DFT results

According to r2SCAN meta-GGA, B4TiW in Immm has a reflectance at 58.4 nm by TDDFT of 41.1 %, a reflectance at 30.4 nm by TDDFT of 0.65 %, a depth of absorption at 58.4 nm by TDDFT of 6.7 nm and a depth of absorption at 30.4 nm by TDDFT of 16.4 nm.
At the DFT-LDA level, wurtzite AlP in P63mc shows a reflectance at 58.4 nm by TDDFT of 4.6 %, a reflectance at 30.4 nm by TDDFT of 0.16 %, a depth of absorption at 58.4 nm by TDDFT of 63.9 nm and a depth of absorption at 30.4 nm by TDDFT of 288.8 nm.
At the DFT-LDA level, LiNRu7 in Imm2 shows a reflectance at 58.4 nm by TDDFT of 26.0 %, a reflectance at 30.4 nm by TDDFT of 0.76 %, a depth of absorption at 58.4 nm by TDDFT of 4.4 nm and a depth of absorption at 30.4 nm by TDDFT of 21.6 nm.
At the r2SCAN meta-GGA level, PtRe6Ru in P-6m2 shows a reflectance at 58.4 nm by TDDFT of 42.8 %, a reflectance at 30.4 nm by TDDFT of 0.49 %, a depth of absorption at 58.4 nm by TDDFT of 3.9 nm and a depth of absorption at 30.4 nm by TDDFT of 27.7 nm.
At the r2SCAN meta-GGA level, V2Os6C in P-3m1 shows a reflectance at 58.4 nm by TDDFT of 38.0 %, a reflectance at 30.4 nm by TDDFT of 0.99 %, a depth of absorption at 58.4 nm by TDDFT of 4.0 nm and a depth of absorption at 30.4 nm by TDDFT of 19.7 nm.
At the r2SCAN meta-GGA level, K13O6Sr6 in P4/mmm shows a reflectance at 58.4 nm by TDDFT of 0.90 %, a reflectance at 30.4 nm by TDDFT of 0.32 %, a depth of absorption at 58.4 nm by TDDFT of 28.6 nm and a depth of absorption at 30.4 nm by TDDFT of 55.3 nm.
According to r2SCAN meta-GGA, BC3NSi3 in R3m has a reflectance at 58.4 nm by TDDFT of 36.1 %, a reflectance at 30.4 nm by TDDFT of 0.97 %, a depth of absorption at 58.4 nm by TDDFT of 7.8 nm and a depth of absorption at 30.4 nm by TDDFT of 39.8 nm.
At the r2SCAN meta-GGA level, AlAsSi2 in R3m shows a reflectance at 58.4 nm by TDDFT of 4.5 %, a reflectance at 30.4 nm by TDDFT of 0.13 %, a depth of absorption at 58.4 nm by TDDFT of 76.5 nm and a depth of absorption at 30.4 nm by TDDFT of 164.8 nm.
According to r2SCAN meta-GGA, CMo5Si3 in P6_3/mcm has a reflectance at 58.4 nm by TDDFT of 33.4 %, a reflectance at 30.4 nm by TDDFT of 1.62 %, a depth of absorption at 58.4 nm by TDDFT of 8.2 nm and a depth of absorption at 30.4 nm by TDDFT of 9.5 nm.
At the r2SCAN meta-GGA level, Os7PtRe2 in P-6m2 shows a reflectance at 58.4 nm by TDDFT of 42.3 %, a reflectance at 30.4 nm by TDDFT of 1.33 %, a depth of absorption at 58.4 nm by TDDFT of 3.5 nm and a depth of absorption at 30.4 nm by TDDFT of 21.1 nm.
According to r2SCAN meta-GGA, BCsS4Si in I-4 has a reflectance at 58.4 nm by TDDFT of 10.0 %, a reflectance at 30.4 nm by TDDFT of 0.27 %, a depth of absorption at 58.4 nm by TDDFT of 14.5 nm, a depth of absorption at 30.4 nm by TDDFT of 185.3 nm and a depth of absorption at 30.4 nm over that at 58.4 nm of 12.8.
At the r2SCAN meta-GGA level, Ir4Rh in R-3m shows a reflectance at 58.4 nm by TDDFT of 30.8 %, a reflectance at 30.4 nm by TDDFT of 3 %, a depth of absorption at 58.4 nm by TDDFT of 3.5 nm and a depth of absorption at 30.4 nm by TDDFT of 13.1 nm.
According to r2SCAN meta-GGA, Al5HS8 in P1 has a reflectance at 58.4 nm by TDDFT of 7.1 %, a reflectance at 30.4 nm by TDDFT of 0.18 %, a depth of absorption at 58.4 nm by TDDFT of 24.6 nm and a depth of absorption at 30.4 nm by TDDFT of 430.4 nm.
At the r2SCAN meta-GGA level, K5O2Sr2 in P4/mmm shows a reflectance at 58.4 nm by TDDFT of 0.80 %, a reflectance at 30.4 nm by TDDFT of 0.30 %, a depth of absorption at 58.4 nm by TDDFT of 29.8 nm and a depth of absorption at 30.4 nm by TDDFT of 58.3 nm.
At the r2SCAN meta-GGA level, B6ReW2 in Cmcm shows a reflectance at 58.4 nm by TDDFT of 49.2 %, a reflectance at 30.4 nm by TDDFT of 0.63 %, a depth of absorption at 58.4 nm by TDDFT of 5.8 nm and a depth of absorption at 30.4 nm by TDDFT of 26.0 nm.
According to r2SCAN meta-GGA, B6Ir2W in Cmcm has a reflectance at 58.4 nm by TDDFT of 43.8 %, a reflectance at 30.4 nm by TDDFT of 1.18 %, a depth of absorption at 58.4 nm by TDDFT of 5.6 nm and a depth of absorption at 30.4 nm by TDDFT of 19.7 nm.